Calculated properties

crystal & symmetry & system & theory & remark & result \\
\hline
(010)-oriented Cs2TlAs surface & Amm2 & slab thickness = 5.6 Å & HSE06 & - & calculated band gap 0.87 eV \\
wurtzite BP & - & Cr incorporated on the B sublattice, sublattice concentration 1/36 & HLE17 & - & net spin moment of the cell 3 μB; largest spin moment on one atom 3.166 μB \\
LaPdP & P63/mmc & Ag incorporated on the Pd sublattice, sublattice concentration 1/8 & HSE06 & doubtful & density of states within about 0.4 eV of the Fermi level 0.419 states/eV per atom \\
BaAg2GaGe & - & thin (100)-oriented layer, ≈9-Å-thick layer with the outermost Ag substituted by Au, indices in the ordered crystal's lattice basis & mTASK & doubtful & density of states within about 0.2 eV of the Fermi level 0.455 states/eV per atom \\
ordered In0.5Al0.5Cl3 & C2 & - & r2SCAN+D3(BJ) & - & formation energy -1.64 eV/atom \\
LaPd2Ga & R-3m & - & SevenNet-l3i5 (machine-learned potential) & - & formation energy -0.84 eV/atom \\
(110)-oriented Sc4RuZn surface & P4/mmm & slab thickness = 9.1 Å & r2SCAN & - & surface energy 1.47 J/m2 \\
Ti2VAu & P42/mmc & neutral vanadium vacancy, relative to the pure elements, supercell of 32 atoms & PET-OMat-S (machine-learned potential) & - & formation energy 2.32 eV \\
Mg6CuZn & I4/mmm & - & HISS & - & calculated band gap 0.00 eV \\
NbFe4B2 & Cmmm & - & PBEsol & - & calculated band gap 0.00 eV \\
BaSeAs2O8 & C2/m & - & PBEsol & doubtful & hole mass (harmonic mean over directions) 1.925 m_e \\
MgGdAg & P-62m & - & LDA (VWN) & not the ground state & net magnetic moment 2.42 μB/atom \\
rock-salt TiC & Fm-3m & Si substituting for C, 1 in 27 & r2SCAN & - & density of states within about 0.4 eV of the Fermi level 0.148 states/eV per atom \\
ordered Mg0.2Cd0.4Zn0.4S & Imm2 & - & HSE06 & - & formation energy -1.00 eV/atom \\
HgSnAs2 & I-42d & neutral He at an interstitial site, relative to the pure elements, supercell of 32 atoms & HSE06 & doubtful: it includes the strain energy of another functional's geometry & formation energy 0.62 eV \\
(100)-oriented Ti5Si surface & Cmmm & slab thickness = 5.9 Å & r2SCAN+rVV10 & - & work function 3.98 eV \\
Hf2ZnIn & P4/mmm & - & PET-OMAD-S (machine-learned potential) & - & elastic constant C44 72.09 GPa; Poisson's ratio (Hill average) 0.302; longitudinal speed of sound in a polycrystal 3.830 km/s; transverse speed of sound in a polycrystal 2.040 km/s; elastic Debye temperature 253.8 K \\
Cu2HgGeSe2Te2 & C2 & As substituting for Te, 1 in 8 & PBEsol & - & substitution energy 0.43 eV \\
Ti3MoGa2 & Cmmm & - & PBEsol & - & formation energy -0.48 eV/atom \\
(110)-oriented Ba3Mg2 surface & P4/mmm & slab thickness = 12.1 Å & N12 & - & density of states within about 0.2 eV of the Fermi level 1.262 states/eV per atom \\
VSn2S6 & R-3 & 2D form, 1-layer slab & optB86b-vdW & - & density of states within about 0.2 eV of the Fermi level 0.353 states/eV per atom \\
Pb4SSe3 & C2/m & (010) surface, 4.3 Å film & HSE06 & - & calculated band gap 2.22 eV \\
Ca2ScAgTe4 & P2/m & - & HSE06 & - & lattice constant a 7.502 Å; lattice constant b 4.367 Å; lattice constant c 7.631 Å; density 5.237 g/cm³; mean distance to the nearest neighbour 3.020 Å; β of the conventional cell 109.5 ° \\
ordered MoTeSe0.5S0.5 & - & 2D form & LDA & doubtful & ionization energy 5.41 eV \\
Zr5Pb3As & P63/mcm & neutral Zr vacancy (8-fold site), relative to the pure elements, supercell of 36 atoms & SevenNet-0 (machine-learned potential) & - & formation energy 1.27 eV \\
ScAl3Ir2CoNi & Cm & - & PBEsol+DMFT & - & largest lasting moment of a d shell in the paramagnet 0.292 μB; largest instantaneous moment of a d shell 1.405 μB; mass enhancement of the quasiparticles 1.292 \\
(010)-oriented Mn2TiS4 surface & C2/m & slab thickness = 6.6 Å & PBEsol & - & surface energy 0.84 J/m2 \\
(100)-oriented AgSn5Sb4 surface & I4/mmm & slab thickness = 9.0 Å & r2SCAN & - & surface energy 0.36 J/m2 \\
MoAl5 & P6322 & Li incorporated on the Al sublattice (site 2 of 3), doped with 2.5% lithium & HSE06 & - & density of states within about 0.4 eV of the Fermi level 0.147 states/eV per atom \\
MgCd7Te8 & Cm & - & HSE06 & - & calculated widest gap near the Fermi level 1.639 eV; calculated gap between filled and empty levels 1.639 eV \\
Al6P2As3Sb & Pmm2 & - & LAK & doubtful & mean electron effective mass 0.34 m_e \\
In7PAsSb5 & P1 & - & revPBE0 & - & calculated widest gap near the Fermi level 0.857 eV; calculated gap between filled and empty levels 0.857 eV \\